Simulation summary

transition-state theory with Eckart tunneling on PBE0-D3(BJ)//ωB97X-D3(BJ) gives the gas-phase conversion of WCl5 to WCl4I via protonolysis by HI with release of HCl (remark: the same calculation in ωB97M-V missed its lab check on rates; strong spin-orbit coupling is left out) a log10 rate constant (cm3 molecule-1 s-1, 100 °C, high-P limit) of -14.2, a log10 rate constant (cm3 molecule-1 s-1, 200 °C, high-P limit) of -13.9, a log10 rate constant (cm3 molecule-1 s-1, 300 °C, high-P limit) of -13.8 and a log10 rate constant (cm3 molecule-1 s-1, 400 °C, high-P limit) of -13.6.
transition-state theory with Eckart tunneling on r2SCAN-D4//ωB97X-D3(BJ) gives the gas-phase protolysis MoBr4 + HI → MoBr3I + HBr (remark: the same calculation in ωB97M-V missed its lab check on rates) a log10 rate constant (cm3 molecule-1 s-1, 100 °C, high-P limit) of -21.0, a log10 rate constant (cm3 molecule-1 s-1, 200 °C, high-P limit) of -19.2, a log10 rate constant (cm3 molecule-1 s-1, 300 °C, high-P limit) of -18.1 and a log10 rate constant (cm3 molecule-1 s-1, 400 °C, high-P limit) of -17.2.
transition-state theory with Eckart tunneling on PBE0-D3(BJ)//ωB97X-D3(BJ) predicts that the gas-phase reaction MoOF4 + SiCl(OSiH3)3 → Mo(OSi(OSiH3)3)ClF4 (second reactant: a molecular model of a chloride; surface modeled: silica) (remark: not checked against measurements) has a log10 rate constant (cm3 molecule-1 s-1, 100 °C, high-P limit) of -32.8, a log10 rate constant (cm3 molecule-1 s-1, 200 °C, high-P limit) of -29.4, a log10 rate constant (cm3 molecule-1 s-1, 300 °C, high-P limit) of -27.1 and a log10 rate constant (cm3 molecule-1 s-1, 400 °C, high-P limit) of -25.5.
transition-state theory with Eckart tunneling on PBE0-D3(BJ)//ωB97X-D3(BJ) predicts that the gas-phase silylation SiBr4 + Si2H6 → SiH3SiBr3 + SiH3Br (remark: not checked against measurements) has a log10 rate constant (cm3 molecule-1 s-1, 100 °C, high-P limit) of -46.8, a log10 rate constant (cm3 molecule-1 s-1, 200 °C, high-P limit) of -39.8, a log10 rate constant (cm3 molecule-1 s-1, 300 °C, high-P limit) of -35.3 and a log10 rate constant (cm3 molecule-1 s-1, 400 °C, high-P limit) of -32.1.
transition-state theory with Eckart tunneling on ωB97M-V//ωB97X-D3(BJ) predicts that the gas-phase addition RuOF4 + H2 → RuH(OH)F4 (remark: not checked against measurements; spin-contaminated; needs a change of spin, so may be far slower; may be far slower at low pressure; a path in another spin may be far faster) has a log10 k (k in cm³ molecule⁻¹ s⁻¹, 100 °C, singlet path, high-pressure limit) of -40.7, a log10 k (k in cm³ molecule⁻¹ s⁻¹, 200 °C, singlet path, high-pressure limit) of -34.9, a log10 k (k in cm³ molecule⁻¹ s⁻¹, 300 °C, singlet path, high-pressure limit) of -31.0 and a log10 k (k in cm³ molecule⁻¹ s⁻¹, 400 °C, singlet path, high-pressure limit) of -28.1.
transition-state theory with Eckart tunneling on PW6B95-D3(BJ)//ωB97X-D3(BJ) predicts that the gas-phase reaction SiCl3(CH2CH2CH3) + SiH3OSiOSiH3 → SiCl(OSiH3)2(SiCl2(CH2CH2CH3)) (second reactant: a molecular model of a twofold Si, which is a silylene; surface modeled: silica) (remark: not checked against measurements) has a log10 rate constant (cm3 molecule-1 s-1, 100 °C, high-P limit) of -22.2, a log10 rate constant (cm3 molecule-1 s-1, 200 °C, high-P limit) of -20.9, a log10 rate constant (cm3 molecule-1 s-1, 300 °C, high-P limit) of -20.0 and a log10 rate constant (cm3 molecule-1 s-1, 400 °C, high-P limit) of -19.4.
transition-state theory with Eckart tunneling on r2SCAN-D4//ωB97X-D3(BJ) gives the gas-phase protolysis Zn(C2H5)2 + HN(CH3)2 → Zn(N(CH3)2)(C2H5) + C2H6 (remark: the same calculation in ωB97M-V missed its lab check on rates) a log10 rate constant (cm3 molecule-1 s-1, 100 °C, high-P limit) of -24.4, a log10 rate constant (cm3 molecule-1 s-1, 200 °C, high-P limit) of -22.5, a log10 rate constant (cm3 molecule-1 s-1, 300 °C, high-P limit) of -21.2 and a log10 rate constant (cm3 molecule-1 s-1, 400 °C, high-P limit) of -20.2.
transition-state theory with Eckart tunneling on r2SCAN-D4//ωB97X-D3(BJ) gives the gas-phase oxidative addition MoCp2 + SiH2Cl2 → Mo(SiH2Cl)Cp2Cl (remark: the same calculation in ωB97M-V missed its lab check on rates; needs a change of spin, so may be far slower; overstated, as the saddle lies below the reactants; may be far slower at low pressure) a common logarithm of the limiting high-pressure second-order rate constant in cm³/(molecule·s) at 100 °C via the triplet pathway of -13.6, a common logarithm of the limiting high-pressure second-order rate constant in cm³/(molecule·s) at 200 °C via the triplet pathway of -13.9, a common logarithm of the limiting high-pressure second-order rate constant in cm³/(molecule·s) at 300 °C via the triplet pathway of -14.1 and a common logarithm of the limiting high-pressure second-order rate constant in cm³/(molecule·s) at 400 °C via the triplet pathway of -14.2.
transition-state theory with Eckart tunneling on ωB97M-V//ωB97X-D3(BJ) gives the gas-phase protolysis Ru(C2H5)Cp(CO)2 + HI → RuCpI(CO)2 + C2H6 (remark: this method missed its lab check on rates) a log10 rate constant (cm3 molecule-1 s-1, 100 °C, high-P limit) of -22.3, a log10 rate constant (cm3 molecule-1 s-1, 200 °C, high-P limit) of -20.6, a log10 rate constant (cm3 molecule-1 s-1, 300 °C, high-P limit) of -19.4 and a log10 rate constant (cm3 molecule-1 s-1, 400 °C, high-P limit) of -18.5.
transition-state theory with Eckart tunneling on CCSD(T)//ωB97X-D3(BJ) predicts that the gas-phase conversion of Ni(CH2CHCH2)2 to Ni(CH2CHCH2)Cl via protonolysis by HCl with release of CH3CHCH2 (remark: the same calculation in ωB97M-V missed its lab check on rates; a large T1 diagnostic; its basis overbinds saddles with such heavy atoms, so the barrier is probably too low) has a log10 rate constant (cm3 molecule-1 s-1, 100 °C, high-P limit) of -17.8, a log10 rate constant (cm3 molecule-1 s-1, 200 °C, high-P limit) of -16.8, a log10 rate constant (cm3 molecule-1 s-1, 300 °C, high-P limit) of -16.1 and a log10 rate constant (cm3 molecule-1 s-1, 400 °C, high-P limit) of -15.6.
transition-state theory with Eckart tunneling on r2SCAN-D4//ωB97X-D3(BJ) predicts that the exchange reaction SiCl(CH3)3(g) + Al(CH3)3(g) → Si(CH3)4(g) + Al(CH3)2Cl(g) (remark: not checked against measurements) has a log10 rate constant (cm3 molecule-1 s-1, 100 °C, high-P limit) of -28.2, a log10 rate constant (cm3 molecule-1 s-1, 200 °C, high-P limit) of -25.5, a log10 rate constant (cm3 molecule-1 s-1, 300 °C, high-P limit) of -23.7 and a log10 rate constant (cm3 molecule-1 s-1, 400 °C, high-P limit) of -22.4.
transition-state theory with Eckart tunneling on CCSD(T)//ωB97X-D3(BJ) gives the exchange reaction SiH(CH3)3(g) + BH3(g) → SiH2(CH3)2(g) + BH2CH3(g) (remark: not checked against measurements) a log10 rate constant (cm3 molecule-1 s-1, 100 °C, high-P limit) of -22.0, a log10 rate constant (cm3 molecule-1 s-1, 200 °C, high-P limit) of -20.2, a log10 rate constant (cm3 molecule-1 s-1, 300 °C, high-P limit) of -19.1 and a log10 rate constant (cm3 molecule-1 s-1, 400 °C, high-P limit) of -18.2.
transition-state theory with Eckart tunneling on r2SCAN-D4//ωB97X-D3(BJ) predicts that the gas-phase abstraction Ru(cymene)(tmm) + OH → Ru(cyclo[C(CH(CH2)(CH3))CHCHC(CH3)CHCH])(tmm) + H2O (cymene: p-cymene, tmm: trimethylenemethane) (remark: not checked against measurements) has a log10 rate constant (cm3 molecule-1 s-1, 100 °C, high-P limit) of -10.4, a log10 rate constant (cm3 molecule-1 s-1, 200 °C, high-P limit) of -11.0, a log10 rate constant (cm3 molecule-1 s-1, 300 °C, high-P limit) of -11.4 and a log10 rate constant (cm3 molecule-1 s-1, 400 °C, high-P limit) of -11.7.
transition-state theory with Eckart tunneling on ωB97M-V//ωB97X-D3(BJ) gives the gas-phase ligand exchange WH2Cp2 + Al(CH3)2Cl → WHCp2Cl + AlH(CH3)2 (remark: not checked against measurements) a log10 rate constant (cm3 molecule-1 s-1, 100 °C, high-P limit) of -30.4, a log10 rate constant (cm3 molecule-1 s-1, 200 °C, high-P limit) of -27.3, a log10 rate constant (cm3 molecule-1 s-1, 300 °C, high-P limit) of -25.3 and a log10 rate constant (cm3 molecule-1 s-1, 400 °C, high-P limit) of -23.8.
transition-state theory with Eckart tunneling on CCSD(T)//ωB97X-D3(BJ) predicts that the exchange reaction MoO2Cl2(g) + AlH3(g) → MoH(O)2Cl(g) + AlH2Cl(g) (remark: not checked against measurements; in ωB97M-V at 300 °C it's limited by collisions, so only an upper bound; overstated, as the saddle lies below the reactants; its basis overbinds saddles with such heavy atoms, so the barrier is probably too low) has a log10 rate constant (cm3 molecule-1 s-1, 100 °C, high-P limit) of -9.4, a log10 rate constant (cm3 molecule-1 s-1, 200 °C, high-P limit) of -9.3, a log10 rate constant (cm3 molecule-1 s-1, 300 °C, high-P limit) of -9.4 and a log10 rate constant (cm3 molecule-1 s-1, 400 °C, high-P limit) of -9.7.
transition-state theory with Eckart tunneling on r2SCAN-D4//ωB97X-D3(BJ) gives the gas-phase oxidative addition MoCp2 + SiH4 → MoH(SiH3)Cp2 (remark: the same calculation in ωB97M-V missed its lab check on rates; spin-contaminated; needs a change of spin, so may be far slower; may be far slower at low pressure) a log10 k (k in cm³ molecule⁻¹ s⁻¹, 100 °C, singlet path, high-pressure limit) of -18.0, a log10 k (k in cm³ molecule⁻¹ s⁻¹, 200 °C, singlet path, high-pressure limit) of -16.9, a log10 k (k in cm³ molecule⁻¹ s⁻¹, 300 °C, singlet path, high-pressure limit) of -16.2 and a log10 k (k in cm³ molecule⁻¹ s⁻¹, 400 °C, singlet path, high-pressure limit) of -15.7.